Computed values

An O atom (bonded to 1 In and 3 Zn at 1.93 to 2.11 Å) (the higher in coupling of 2 such) in amorphous In-Zn oxide (In:Zn = 1:1) (defect-free, quenched sample 5) was studied in HSE06 on r2SCAN geometries (remark: such values missed their lab check; a learned potential made the glass), where its ¹⁷O NMR quadrupolar coupling parameter C_Q equals -1.61 MHz. Within LAK on r2SCAN geometries, an O atom (bonded to 2 Ga and 1 Zn; to 2 Ga without the defect; 3.92 Å from the defect) at an O vacancy (charge +2; the missing O was bonded to 2 In, 1 Ga and 1 Zn; nearest metals In at 2.0 Å, Zn at 2.0 Å, In at 2.4 Å, Ga at 2.6 Å and Ga at 3.6 Å) in amorphous In-Ga-Zn oxide (In:Ga:Zn = 2:3:1) (remark: such values missed their lab check; a learned potential made the glass) is found to have a ¹⁷O NMR quadrupolar coupling parameter C_Q of -6.10 MHz. An O atom (bonded to 5 Zn at 1.99 to 2.21 Å) in amorphous InZnO_x (In/Zn = 1/5) (sample 4, generated by quenching, no defect introduced) was studied in HSE06 on r2SCAN geometries (remark: such values missed their lab check; a learned potential made the glass), where its ¹⁷O NMR quadrupolar coupling parameter C_Q equals 1.79 MHz. Within HSE06 on r2SCAN geometries, an O atom (bonded to 3 Ga and 1 Zn; to 2 Ga and 1 Zn without the defect; 2.54 Å from the defect) at an O vacancy with one H 2.8 Å away (charge -1; as H on metal; the missing O was bonded to 2 Ga and 1 Zn; the metals nearest to the vacant site are Ga at 1.5 Å, Zn at 1.9 Å, Ga at 2.1 Å, Zn at 3.3 Å and Ga at 3.4 Å) in amorphous GaZnO_x (Ga/Zn = 1/1) (remark: such values missed their lab check; a learned potential made the glass; metals trap two of the electrons; the sign means little, as η is near 1) is found to have a ¹⁷O NMR quadrupolar coupling parameter C_Q of 3.77 MHz. An O atom (bonded to 2 In, 1 Ga and 1 Zn; 2.27 Å from the defect) at an O vacancy with one H 2.3 Å away (charge -1; as H on metal; the missing O was bonded to 1 In, 2 Ga and 1 Zn; the metals nearest to the vacant site are Ga at 1.6 Å, In at 1.7 Å, Ga at 2.5 Å, Zn at 2.6 Å and In at 3.7 Å) in amorphous multicomponent oxide with In, Ga and Zn cations in a mole ratio of 1:2:1 was studied in HSE06 on r2SCAN geometries (remark: such values missed their lab check; a learned potential made the glass; metals trap two of the electrons, and in HSE06 such forms are almost never as stable as charge +1), where its ¹⁷O NMR quadrupolar coupling parameter C_Q equals -3.59 MHz. An O atom (bonded to 2 In and 2 Ga; 3.71 Å from the defect) at an O vacancy holding one H (charge -1; as H on metal; the missing O was bonded to 3 In and 1 Ga; nearest metals In at 1.6 Å, Ga at 1.7 Å, In at 2.4 Å, In at 2.4 Å and Ga at 3.6 Å) in amorphous InGaO_x (In/Ga = 1/1) was studied in HSE06 on r2SCAN geometries (remark: such values missed their lab check; a learned potential made the glass; metals trap two of the electrons, and in HSE06 such forms are almost never as stable as charge +1), where its ¹⁷O NMR quadrupolar coupling parameter C_Q equals 3.34 MHz. An O atom (bonded to 4 In; 2.98 Å from the defect) at interstitial H (charge -1; as H on metal; nearest metals In at 1.8 Å, In at 2.1 Å, In at 2.8 Å, In at 3.1 Å and In at 3.2 Å) in amorphous In-Zn oxide (In:Zn = 5:1) was studied in HSE06 on r2SCAN geometries (remark: such values missed their lab check; a learned potential made the glass; usually not the lowest form at this charge), where its ¹⁷O NMR quadrupolar coupling parameter C_Q equals 2.00 MHz. Within HSE06 on r2SCAN geometries, an O atom (bonded to 4 In at 2.18 to 2.30 Å) in amorphous multicomponent oxide with In, Ga and Zn cations in a mole ratio of 5:1:3 (sample 5, generated by quenching, no defect introduced) (remark: such values missed their lab check; a learned potential made the glass) is found to have a ¹⁷O NMR quadrupolar coupling parameter C_Q of 1.37 MHz. An O atom (bonded to 1 In and 3 Zn; 2.93 Å from the defect) at interstitial H (charge -1; as a hydroxyl; nearest metals Zn at 2.6 Å, In at 2.7 Å, Ga at 2.8 Å, In at 2.9 Å and In at 2.9 Å) in amorphous multicomponent oxide with In, Ga and Zn cations in a mole ratio of 5:1:6 was studied in LAK on r2SCAN geometries (remark: such values missed their lab check; a learned potential made the glass; it may ionize in a larger cell; metals trap two of the electrons, and in HSE06 such forms are almost never as stable as charge +1), where its ¹⁷O NMR quadrupolar coupling parameter C_Q equals 1.27 MHz. An O atom (bonded to 2 In and 1 Ga; 2.76 Å from the defect) at interstitial H (charge +1; as a hydroxyl; nearest metals In at 2.5 Å, Zn at 2.5 Å, In at 2.6 Å, In at 2.8 Å and In at 3.0 Å) in amorphous multicomponent oxide with In, Ga and Zn cations in a mole ratio of 4:1:1 was studied in r²SCAN (remark: such values missed their lab check; a learned potential made the glass), where its ¹⁷O NMR quadrupolar coupling parameter C_Q equals 5.37 MHz and its asymmetry ηQ of the quadrupole coupling tensor equals 0.44. An O atom (bonded to 1 In and 3 Ga at 1.98 to 2.28 Å) in amorphous InGaO_x (In/Ga = 1/5) (sample 7, generated by quenching, no defect introduced) was studied in r²SCAN (remark: such values missed their lab check; a learned potential made the glass), where its ¹⁷O NMR quadrupolar coupling parameter C_Q equals -2.40 MHz and its asymmetry ηQ of the quadrupole coupling tensor equals 0.37. Within r²SCAN, an O atom (bonded to 2 Ga and 1 Zn; 2.66 Å from the defect) at interstitial H (charge -1; as H on metal; nearest metals Ga at 1.7 Å, Zn at 1.9 Å, Ga at 2.5 Å, Ga at 2.6 Å and Ga at 3.2 Å) in amorphous multicomponent oxide with In, Ga and Zn cations in a mole ratio of 1:4:1 (remark: such values missed their lab check; a learned potential made the glass; usually not the lowest form at this charge) is found to have a ¹⁷O NMR quadrupolar coupling parameter C_Q of 4.95 MHz and an asymmetry ηQ of the quadrupole coupling tensor of 0.42.